At the PBE+U level, skutterudite EuOs4P12 shows a total magnetic moment per atom of 0.40 μ_B/atom.